At the r2SCAN, from the elastic constants level, orthorhombic Mn<sub>3</sub>GeO<sub>8</sub> in Cmmm shows a longitudinal elastic wave velocity of the polycrystalline aggregate of 8.86 km s⁻¹, a v<sub>t</sub> (polycrystal) of 4.90 km s⁻¹ and a θ<sub>D</sub> from the elastic constants C<sub>ij</sub> of 759 K.

According to r2SCAN, from the elastic constants, KNaCaSiS4 in P21 has a longitudinal elastic wave velocity of the polycrystalline aggregate of 4.75 km s⁻¹, a v<sub>t</sub> (polycrystal) of 2.58 km s⁻¹ and a θ<sub>D</sub> from the elastic constants C<sub>ij</sub> of 289 K.

At the r2SCAN, from the elastic constants level, orthorhombic CrZnKO<sub>4</sub>F in Pna2<sub>1</sub> shows a longitudinal elastic wave velocity of the polycrystalline aggregate of 4.88 km s⁻¹, a v<sub>t</sub> (polycrystal) of 2.74 km s⁻¹ and a θ<sub>D</sub> from the elastic constants C<sub>ij</sub> of 365 K.

At the r2SCAN, from the elastic constants level, Li2O in Fm-3m shows a longitudinal elastic wave velocity of the polycrystalline aggregate of 9.53 km s⁻¹, a v<sub>t</sub> (polycrystal) of 6.05 km s⁻¹ and a θ<sub>D</sub> from the elastic constants C<sub>ij</sub> of 987 K.